DFT results

Formula & Space group & Case & Method & Remark & Result \\
\hline
Zr(C2H4)Br3* → ZrBr3* + C2H4* on aluminum-terminated D0₂₃-phase ZrAl3(110) & - & - & optB88-vdW//rev-vdW-DF2 & the same calculation in rev-vdW-DF2 missed its lab check & activation barrier from the adsorbed reactant 0.82 eV \\
diamond(100)-(2×1), with one H on each dimer atom, after adsorbing 4.0 HCl per nm² & - & 1.01 nm² cell & r2SCAN+rVV10 & a rebuilt layer, which a real surface needn't reach & mean Bader charge (added H bonded to 1 C) 0.00 e; mean H-C bond length (added H bonded to 1 C) 1.073 Å \\
alpha-quartz GeO2 & P3_121 & Si–Al complex (Si(Ge)–Al(Ge)), charge 0, spin 1/2, about C1 symmetry, nucleus: Ge with 4 O at 1.72 to 1.75 Å, 3.96 Å from the atom with the most spin & DD-PBE0 on HSE06 geometries & HSE06, which gave the structure, may spread the hole too far; the isotropic part lacks core polarization & isotropic ⁷³Ge hyperfine coupling a 2.25 MHz; axial ⁷³Ge hyperfine coupling b (A∥ = a + 2b) -0.10 MHz \\
non-crystalline Ga-Zn oxide of metal composition Ga:Zn = 1:5 & - & O atom (bonded to 4 Zn at 1.92 to 2.01 Å), defect-free, quenched sample 3 & HSE06 on r2SCAN geometries & such values missed their lab check; a learned potential made the glass & quadrupole coupling C_Q of ¹⁷O 2.41 MHz \\
attack of aqueous F⁻, accompanied by NH4⁺, on SiGe (modeled by the SiH2(GeH3)-GeH3 cluster) with rupture of the Si–Ge bond & - & 3 further explicit waters, etchant at 1 mol/L, its parts already together, associative path & ωB97M-V/SMD//B3LYP-D4 & this method missed its lab check; ωB97M-V's barriers for Ge and SiGe are far above those from measured etch rates & gas-phase electronic part of the Gibbs energy barrier at 25 °C 52.8 kJ/mol; continuum solvation part of the Gibbs energy barrier at 25 °C -14.4 kJ/mol; zero-point part of the Gibbs energy barrier at 25 °C -5.3 kJ/mol; thermal enthalpy part of the Gibbs energy barrier at 25 °C 0.7 kJ/mol; entropic (-TΔS) part of the Gibbs energy barrier at 25 °C 52.3 kJ/mol \\
single Ga adatom on the Pd(100) surface & - & - & transition-state theory on RPBE with PBEsol's prefactor & the same calculation in r2SCAN+rVV10 missed its lab check on barriers; the slab's magnetism may be an artefact & rate per path of hopping in the easiest direction (25 °C) 0.44 s⁻¹; rate per path of hopping in the easiest direction (100 °C) 190 s⁻¹; rate per path of hopping in the easiest direction (250 °C) 190000 s⁻¹; rate per path of hopping in the easiest direction (400 °C) 8.9e+06 s⁻¹ \\
hexagonal GaN & - & Sc–F complex (Sc(Ga)–F(N)), charge 0, atom: F with 2 Ga at 1.92 to 2.13 Å and 1 Sc at 2.05 Å, part of the defect & DFT (r2SCAN) & - & Bader charge of F (ground state) -0.85 e \\
O3 adsorbed on fluorinated α-Al2O3(0001) with 5.1 terminal F and 5.1 bridging F per nm² & - & coverage 0.73 per nm², intact & rev-vdW-DF2//r2SCAN+rVV10 & not checked against measurements & adsorption energy (negative if bound) -0.52 eV \\
wurtzite AlN & P6_3mc & N–Y complex (N(i)–Y(Al)), charge +3, atom: Al with 6 N at 1.82 to 2.33 Å and 1 Al at 2.63 Å, 2.3 Å from the defect & DFT (r2SCAN) & - & Bader charge of Al (ground state) 2.41 e; change in the Bader charge of Al (from the perfect crystal) 0.01 e \\
aqueous-phase reaction of HF2⁻ with Ge(GeH3)(OH)2-GeH3 (Ge cluster model) that breaks the Ge-Ge bond & - & 2 further explicit waters, etchant at 1 mol/L, direct path with no adduct & ωB97M-V/C-PCM//B3LYP-D4 & this method missed its lab check & Gibbs energy of the reactant complex relative to the separated reactants (25 °C) 13.9 kJ/mol; Gibbs energy of the first transition state relative to the separated reactants (Ge-F forms and Ge-Ge breaks, 25 °C) 104.7 kJ/mol; Gibbs energy of the intermediate relative to the separated reactants (with the bond broken and a new group on the center, 25 °C) 99.0 kJ/mol; Gibbs energy of the second transition state relative to the separated reactants (3 H transfers, 25 °C) 115.3 kJ/mol; Gibbs energy of the product complex relative to the separated reactants (25 °C) -11.9 kJ/mol \\
ZnTe & F-43m & Cl on Te's site, in its lowest form at each charge & DFT (r2SCAN) & not checked against measurements & lowest principal value of the elastic dipole (positive if it expands the crystal) (charge +1, Fermi level at the valence band top) -0.3 eV; middle principal value of the elastic dipole (positive if it expands the crystal) (charge +1, Fermi level at the valence band top) -0.3 eV; highest principal value of the elastic dipole (positive if it expands the crystal) (charge +1, Fermi level at the valence band top) 2.4 eV \\
Cl loss from adsorbed RhCl2 to give RhCl* and Cl* on the Al/Rh termination of RhAl(110) after preadsorption of 7.9 CH/nm² & - & 1.01 nm² cell & harmonic transition-state theory on rev-vdW-DF2 & this method missed its lab check on clean surfaces' barriers; the surface itself rearranges; the barrier may be too high, as the path starts above the reactants' lowest state; the saddle has no imaginary mode on a rigid slab; the layer rearranges into a higher form than its reference, and a lower one may exist; the search may have missed a lower arrangement of the layer; the barrier may be too low, as DFT didn't follow the whole path & log10 of the forward rate constant in s⁻¹ (200 °C) -2.9; log10 of the forward rate constant in s⁻¹ (300 °C) -0.2; log10 of the forward rate constant in s⁻¹ (400 °C) 1.7; log10 of the backward rate constant in s⁻¹ (300 °C, per site at unit coverages) 2.4 \\